Computed values

r2SCAN run on DyCo6Ge6 [#191] finished: plasma energy ħω_p = 2.16 eV, rms electron group velocity at E_F = 3.29 ×10⁵ m/s, ρλ = 37.1 ×10⁻¹⁶ Ω m², min. plasma freq. = 1.70 eV, maximum plasma frequency = 2.87 eV, figure of merit ρλ along the optimal transport axis = 22.3 ×10⁻¹⁶ Ω m²
r2SCAN run on Au6Ga2Sn [#12] finished: plasma energy ħω_p = 6.74 eV, rms electron group velocity at E_F = 10.4 ×10⁵ m/s, ρλ = 11.7 ×10⁻¹⁶ Ω m², min. plasma freq. = 5.31 eV, maximum plasma frequency = 7.61 eV, figure of merit ρλ along the optimal transport axis = 9.58 ×10⁻¹⁶ Ω m²